Simulation summary

Crystal; Space group; Case; Theory; Remark; Result
antimonselite (antimony selenide); -; interstitial Ta atom; r2SCAN+rVV10; "the spin is unsure; a lower state may be missing"; "number of unpaired spins in charge state +5 0.0; number of unpaired spins in charge state +1 0.0; number of unpaired spins in charge state -1 0.0"
arsenic triselenide; C2/m; Ag substitutional on As, 4i site, CN = 6 (Se), mean d = 2.68 Å; r2SCAN+rVV10; the spin is unsure; "number of unpaired spins in charge state -1 1; number of unpaired spins in charge state -2 0.0; number of unpaired spins in charge state -4 0.0; local magnetic moment on the Ag atom in charge state -1, within its PAW sphere 0.15 μB"
bixbyite scandium oxide; -; interstitial Ag atom; r2SCAN; "the spin is unsure; a lower state may be missing; the guest may have taken a host atom's site"; number of unpaired spins in charge state -1 0.0
ordered In0.5Al0.5P; P-4m2; Mn substitutional on Al; r2SCAN; -; "number of unpaired spins in charge state +1 3; number of unpaired spins in charge state 0 4; number of unpaired spins in charge state -1 5; local magnetic moment on the Mn atom in charge state +1, within its PAW sphere 3.56 μB; local magnetic moment on the Mn atom in charge state 0, within its PAW sphere 3.79 μB; local magnetic moment on the Mn atom in charge state -1, within its PAW sphere 4.20 μB"
ordered Mg0.5Zn0.5Se; P-4m2; Cu substitutional on Zn, chemically ordered alloy; r2SCAN+rVV10; the spin is unsure; "number of unpaired spins in charge state +1 2; number of unpaired spins in charge state 0 1; number of unpaired spins in charge state -1 0.0; local magnetic moment on the Cu atom in charge state +1, within its PAW sphere 0.46 μB; local magnetic moment on the Cu atom in charge state 0, within its PAW sphere 0.38 μB"
ordered In0.125Al0.875N; Cm; Se substitutional on N, atomically ordered alloy, substitution at the 2a Wyckoff site, 4 neighbouring Al atoms, average site–Al distance 1.94 Å; r2SCAN; -; "number of unpaired spins in charge state +1 0.0; number of unpaired spins in charge state 0 1"
Zn4SeS3; P-43m; Fe on Zn's site, an ordered alloy; r2SCAN; -; "number of unpaired spins in charge state +1 5; number of unpaired spins in charge state 0 4; number of unpaired spins in charge state -1 3; local magnetic moment on the Fe atom in charge state +1, within its PAW sphere 3.75 μB; local magnetic moment on the Fe atom in charge state 0, within its PAW sphere 3.43 μB; local magnetic moment on the Fe atom in charge state -1, within its PAW sphere 2.70 μB"
tetragonal perovskite barium titanate; -; Y substitutional on Ti; r2SCAN; the perfect host is probably unstable at 0 K; number of unpaired spins in charge state +1 0.0